First-principles data

Formula, Symmetry, System, measured, Theory, Result
LaScTiBiO6, Pm, at a pressure of 6 GPa, -, DFT (PBEsol), lattice constant a 5.072 Å; lattice constant b 3.453 Å; lattice constant c 7.644 Å; density 6.657 g/cm³; mean distance to the nearest neighbour 1.984 Å; shortest distance from O to its first shell of neighbours 1.796 Å
cubic BaF2, -, -, "a = 6.19 Å, density = 4.887 g/cm³", DFT (PBE), lattice constant a 6.283 Å; density 4.696 g/cm³; mean distance to the nearest neighbour 2.721 Å; shortest distance from F to its first shell of neighbours 2.721 Å; longest distance from F to its first shell of neighbours 2.721 Å
Ho2Mn3Sb3O14, C2/m, -, -, PBE+U, lattice constant a 12.53 Å; lattice constant b 7.336 Å; lattice constant c 7.233 Å; β of the conventional cell 124.6 °
GeSb2SeTe3, -, 2D form, -, rVV10, lattice constant a 4.241 Å; mean distance to the nearest neighbour 2.964 Å; height between the outermost atoms 11.25 Å